Simulation summary

DFT-r2SCAN run on WP4 [C2/c] finished: formation energy = -0.30 eV/atom
DFT-PBEsol run on InY4S3 [I4/mmm] finished: formation energy = -1.67 eV/atom
MACE-MPA-0 (machine-learned potential) run on SnMg2O3 [P2/m] finished: formation energy = -1.99 eV/atom
DFT-PBEsol run on Al8AsP3Sb4 [C2] finished: formation energy = -0.30 eV/atom
DFT-r2SCAN run on InCuAg2 [P4/mmm] finished: formation energy = 0.03 eV/atom
DFT-HSE06 run on Ca4Pt4Si3Ge [R3] finished: formation energy = -1.02 eV/atom
optPBE-vdW run on RuRh2Ga3 [P4/mmm] finished: formation energy = -0.52 eV/atom
MACE-MPA-0 (machine-learned potential) run on Hg2Pb2STe3 [C2/m] finished: formation energy = -0.21 eV/atom
DFT-HSE06 run on Pb2HfSnO6 [P4/mmm] (remark: doubtful: it includes the strain energy of another functional's geometry) finished: formation energy = -2.01 eV/atom
DFT-HSE06 run on ZrHfCd2N4 [P2/m] finished: formation energy = -0.79 eV/atom
PET-OMat-S (machine-learned potential) run on Cu5Al2Ni [Pmmm] finished: formation energy = -0.16 eV/atom
SevenNet-0+D3(BJ) (machine-learned potential) run on Hf2LaNaO6 [R3] finished: formation energy = -3.39 eV/atom
TM run on AlNi6Mo5 [Immm] (remark: doubtful: it includes the strain energy of another functional's geometry) finished: formation energy = -0.04 eV/atom
TM run on Ge3Sn4 [C2/m] (remark: doubtful: it includes the strain energy of another functional's geometry) finished: formation energy = 0.09 eV/atom
DFT-PBEsol run on Cu2InGaO4 [R-3m] finished: formation energy = -1.22 eV/atom
MS1 run on C5H5N3S [P-1] (remark: doubtful: it includes the strain energy of another functional's geometry) finished: formation energy = -0.02 eV/atom